Calculated properties

bare Ru(0001), surface Ru atom (bonded to 9 Ru, and to Pt of the adsorbate; level with the adsorbate-free surface's top heavy atom; one of 3 alike) beside reacted Pt(MeCp)Me3 (split into C2H6Pt (on Ru), C6H7 (on Ru) and CH3 (on Ru)), coverage 0.99 per nm²
functional: PBEsol ΔSCF on r²SCAN+rVV10 geometries
remark: its lab check passed, but had no case like this; other products may be lower
core-level Ru 3d5/2 binding energy (from the Fermi level, calibrated to one measured line): 279.82 eV
core-level Ru 3d5/2 binding-energy shift (relative to the substrate's own line): -0.17 eV